First-principles data

At the WC level, Cr2GaC (space group R-3m) shows a DOS within ~0.2 eV of EF of 0.700 states/eV per atom, an average Fermi velocity of 2.554 10⁵ m/s, a spin polarization near the Fermi level of -11.89 % and a maximum atom-resolved spin moment of 0.819 μ_B.

At the DFT-PBEsol level, MnPd3Ga2(110) (space group No. 123) (d_slab = 8.9 Å) shows a WF of 4.67 eV.

According to HSEsol, neutral hydrogen in an interstitial position in In4Se3S (space group No. 156) (supercell size: 32 atoms) has a calculated widest band gap in the vicinity of the Fermi level of 0.867 eV and a calculated energy separation between the highest filled and lowest empty states of 0.000 eV.

According to hybrid DFT (HSE06), In3BiTe4(100) (space group No. 139) (d_slab = 6.2 Å) has a calculated electronic band gap of 0.00 eV.

At the HSE06+D3(BJ) level, Ga16BiSe15 (space group No. 156) (remark: doubtful) shows a calculated widest band gap in the vicinity of the Fermi level of 1.537 eV.

According to hybrid DFT (HSE06), a nickel atom occupying a zinc lattice site in wurtz-stannite copper zinc silicon sulfide (on 1 of 4 sublattice sites) has a unit-cell edge length a of 7.325 Å, a b-axis length of 6.454 Å, a unit-cell edge length c of 6.176 Å, a mean dopant–neighbour distance over the 4 closest atoms of 2.329 Å and a change in cell volume per atom of -0.419 %.

According to DFT (r2SCAN), a chlorine atom occupying a nitrogen lattice site in Zr8C5N3 (space group No. 166) (on 1 of 6 sublattice sites) has a DOS within ~0.4 eV of EF of 0.259 states/eV per atom.

At the DFT (LDA) level, a neutral beryllium vacancy defect (site 1 of 2) in Be2H3BO5 (space group No. 1) (33-atom cell, chemical potentials of the pure elements) (remark: doubtful: it includes the strain energy of another functional's geometry) shows a ΔEf of 10.40 eV.

At the vdW-DF3-opt2 level, HfNb2Mo (space group No. 123) shows a DOS within ~0.4 eV of EF of 1.175 states/eV per atom.

At the DFT (r2SCAN) level, Hg substituting for In in InNbO4 (space group P2/c) (1 in 4) shows a substitution energy of 5.42 eV.

According to DFT (r2SCAN), Fe substituting for Cd in chalcopyrite CdGeP2 (space group I-42d) (1 in 8) has a substitution energy of 0.69 eV.

According to r2SCAN+rVV10, MgSc2MnO6(11-20) (space group No. 148) (d_slab = 10.5 Å) has a maximum atom-resolved spin moment of 2.612 μ_B.